DFT results

* Zn<sub>2</sub>Mg<sub>3</sub>O<sub>5</sub> in C2/m, (100) surface, d<sub>slab</sub> = 4.3 Å: PBEsol surface energy 2.61 J/m²
* Pt<sub>2</sub>Sn<sub>2</sub>S<sub>3</sub>Se<sub>5</sub> in Pm, two-dimensional crystal, 2-layer stack: LDA (remark: doubtful) electron affinity 5.08 eV
* GaIn<sub>2</sub>P<sub>3</sub> in P3m1: GLLB-SC calculated band gap 1.32 eV
* lithium iodide (LiI), (001)-cut slab, roughly 15 angstroms thick: PBE electron affinity 1.65 eV
* WNbO<sub>4</sub> in Cmmm: PBEsol volume 11.3 Å³ per atom
* ZnCdSeS in I2<sub>1</sub>2<sub>1</sub>2<sub>1</sub>, substitutional As impurity at the S site, 1 out of 8: PBE lattice constant a 5.775 Å, lattice constant b 5.776 Å, lattice constant c 11.94 Å, mean distance from the doped site to its 4 nearest neighbours 2.532 Å, change in volume per atom 0.745 %
* B<sub>2</sub>CSe in R3m: rev-vdW-DF2 hole mass (harmonic mean over directions) 0.365 m_e
* MoTaTe<sub>4</sub> in P-6m2, neutral Mo-on-Te antisite defect (next to 3 Mo), 24-atom supercell: rev-vdW-DF2 mean outward shift of the defect site's first shell of neighbours -0.165 Å, largest shift of a host atom 0.171 Å